r2SCAN+rVV10 run on monoclinic (P21/c) Hf0.25Zr0.75O2 with Si on 3.12% of the cation sites, stress-free, one quasi-random Zr24Hf7SiO64 cell finished: tr(ε^S)/3 (static, relative) = 18.6, lowest eigenvalue of the clamped static dielectric tensor = 15.6, intermediate principal low-frequency dielectric constant at constant strain, ionic plus electronic = 19.2, maximum principal value of the clamped static dielectric tensor (constant strain) = 21.1
rev-vdW-DF2 run on Si0.5Ge0.5(100) decorated with OH on each dimer's Si atom and H on its Ge atom, zigzag along the row, band of the symmetric N-C stretch of CH3 bonded to N (3 modes per cell) at the reacting site after the step O-H* + Hf(NMe2)4 → O-Hf(NMe2)3* + HNMe2, 1.2 nm² supercell (remark: one random arrangement of the alloy; the product may have lower forms) finished: harmonic freq. (intensity-weighted avg.) = 937 cm⁻¹
PBEsol (partly with r2SCAN force constants) + T-matrix run on InAs, Si interstitial defect, charge state +2 (remark: not checked against measurements; the defect's scattering is probably a little low; a charged defect's resonance can depend on the cell's size; the host's gap nearly or wholly closes in this functional) finished: lowest resonant phonon-scattering frequency, sharp or broad, from the scattering phase shifts = 2.2 THz
LAK + Landauer transport run on B at the Σ3 (112)[1-10] symmetric tilt grain boundary in fcc Cu, interstitial, 3.19 solute atoms per nm² (remark: the same calculation in r2SCAN missed its lab check on pure metals' clean boundaries; the solute changed the boundary's structure; may not be converged) finished: excess specific resistance relative to the clean boundary = 0.162 fΩ m², resistance–area product (RA) = 0.271 fΩ m², mean reflection coefficient for electrons = 23.4 %, Landauer conductance per unit area = 0.8620 ×10¹⁵ S/m²
HSE06-D3//r2SCAN+rVV10 run on H2 adsorbed on bare rutile SnO2(110), coverage 0.78 per nm², reacted: split into H (on O) and H (on Sn), 1 H-H bond opened (remark: depends on the slab's thickness; other products may be lower) finished: ΔE_ads, reactive, from the gas phase (exothermic < 0) = -1.45 eV
DD-PBE0 on HSE06 geometries run on β-Ga2O3 [C2/m], Zn on Ga's site next to Zn on Ga's site, charge -1, spin 1/2, on the Ga site with 4 O at a mean 1.84 Å and the Ga site with 4 O at a mean 1.84 Å, about Cs symmetry, nucleus: Ga with 6 O at 1.93 to 2.08 Å, 1.97 Å from the atom with the most spin (remark: the isotropic part lacks core polarization) finished: Fermi contact term for ⁶⁹Ga = -66.6 MHz, ⁶⁹Ga anisotropic hyperfine parameter b (A∥ = a + 2b) = 0.58 MHz
r2SCAN ΔSCF on r2SCAN+rVV10 geometries run on bare hexagonal La2O3(0001) surface, O atom (bonded to C, and to La of the surface; accepting an H bond from O) of intact adsorbed hexafluoroacetylacetone (enol), surface concentration Γ = 0.83 nm⁻² (remark: not checked against measurements; a little less sure, as it converged slowly) finished: O 1s binding energy shift with respect to O bonded to C in Hhfac vapor = -2.98 eV, final-state effect on the O 1s binding-energy shift with respect to O bonded to C in gaseous hexafluoroacetylacetone = -1.20 eV
r²SCAN run on InGaZnO4 (amorphous, low density, 5.24 g/cm³), O atom (bonded to 1 In, 1 Ga and 1 Zn; 3.48 Å from the defect) at an O vacancy with one H 3.7 Å away (charge -1; as H on metal; the missing O was bonded to 1 In and 2 Zn; the metals nearest to the vacant site are In at 1.7 Å, Zn at 1.8 Å, Zn at 1.9 Å, Zn at 2.5 Å and Zn at 3.2 Å) (remark: such values missed their lab check; a learned potential made the glass; metals trap two of the electrons, and in HSE06 such forms are almost never as stable as charge +1) finished: NQCC C_Q for ¹⁷O = 5.55 MHz, quadrupolar asymmetry = 0.40
ωB97M-V//ωB97X-D3(BJ) run on gas-phase abstraction Al(CH3CH(CH3)O)(CH3)2 + H → Al(CH3CH(CH3)O)(CH2)(CH3) + H2 finished: enthalpy change of the reaction at 298 K = -16.7 kJ mol⁻¹, ΔG of reaction at 100 °C and 1 bar = -21.8 kJ mol⁻¹, ΔG of reaction at 200 °C and 1 bar = -23.7 kJ mol⁻¹, ΔG of reaction at 300 °C and 1 bar = -25.8 kJ mol⁻¹, ΔG of reaction at 400 °C and 1 bar = -27.9 kJ mol⁻¹
HISS run on O_i point defect near the interface of a-Al2O3 on a-InGa3Zn2O8, 2.4 Å from interface 1 in a-Al2O3, coordinated by 3 Al and 1 O in the 0 charge state and by 4 Al in the -2 charge state (remark: one site in one model; the same calculation in HSE06 missed its lab check) finished: effective correlation energy U for defect charge q = -1 = -0.67 eV
DD-PBE0 on HSE06 geometries run on α-Al2O3 [R-3c], defect pair of a substitutional Cl impurity at the O site and a substitutional Zn impurity at the Al site, charge +1, spin 1/2, about C1 symmetry, nucleus: Al with 6 O at 1.85 to 1.96 Å, 1.96 Å from the atom with the most spin finished: ²⁷Al nuclear quadrupole coupling constant (NQCC) = 4.85 MHz, Voronoi atomic spin population ρ = -0.005 electrons
transition-state theory on rev-vdW-DF2//r2SCAN+rVV10 run on Si(001)-(2×1):H surface with SB steps of the rebonded type, bare only at the reaction site, reaction Ge2H6(g) → Ge2H5* + H* (dissociative adsorption) at the two atoms of the upper terrace's last dimer (bare Si and bare Si), surface cell area 4.73 nm² (remark: r2SCAN+rVV10 missed its lab check on barriers) finished: log10 of the surface reaction rate constant in s⁻¹, starting from the adsorbed state, at 800 °C = 11.4, log10 of the surface reaction rate constant in s⁻¹, starting from the adsorbed state, at 1000 °C = 11.5
r2SCAN + T-matrix and Boltzmann transport run on Ge, substitutional Mn, neutral charge state, spin moment 3 μ_B, defect density 1×10²⁰ cm⁻³ (remark: this method missed its lab check; leaves out scattering by the defect's spin or reorientation) finished: mean rate of pure mass-difference scattering of phonons by defects at 0.5 THz = 0.00064 ns⁻¹, mean rate of pure mass-difference scattering of phonons by defects at 1 THz = 0.011 ns⁻¹, mean rate of pure mass-difference scattering of phonons by defects at 1.5 THz = 0.075 ns⁻¹, mean rate of pure mass-difference scattering of phonons by defects at 2 THz = 0.56 ns⁻¹, mean rate of pure mass-difference scattering of phonons by defects at 3 THz = 2.3 ns⁻¹, mean rate of pure mass-difference scattering of phonons by defects at 4 THz = 1.3 ns⁻¹
PBEsol on HSE06 geometries run on ZnO, defect pair of a substitutional Cu impurity at the Zn site and a substitutional Na impurity at the Zn site, charge 0, spin 1, about Cs symmetry, nucleus: Cu with 4 O at 1.84 to 1.93 Å, part of the defect and with the most spin (remark: transition-metal guests' couplings missed their lab check; much of the isotropic part may be the PAW potential's error; the orbital term is left out, and may be large) finished: Fermi contact contribution to the ⁶³Cu hyperfine coupling = -131 MHz
LAK on r2SCAN geometries run on a-Ga-Zn-O (cation ratio Ga:Zn = 1:5), O atom (bonded to 1 Ga and 3 Zn at 1.82 to 2.38 Å), no defects, quench #7 (remark: such values missed their lab check; a learned potential made the glass) finished: NQCC C_Q for ¹⁷O = 3.60 MHz
transition-state theory on HSE06-D3(BJ)//r2SCAN+rVV10 run on α-cristobalite SiO2(101) with 4.9 single silanols per nm², reaction O-Ta(NMe2)4* → O-Ta(NMe2)2(NMeCH2)* + HNMe2 (hydrogen transfer between ligands; following O-H* + Ta(NMe2)5 → O-Ta(NMe2)4* + HNMe2; the grafted Ta is bonded to one O of the surface), 1.63 nm² cell (remark: not checked against measurements; a lower path may exist) finished: barrier-crossing rate constant at 100 °C expressed as log10(k/s⁻¹) = -6.2, barrier-crossing rate constant at 200 °C expressed as log10(k/s⁻¹) = -2.2, barrier-crossing rate constant at 300 °C expressed as log10(k/s⁻¹) = 0.5, barrier-crossing rate constant at 400 °C expressed as log10(k/s⁻¹) = 2.3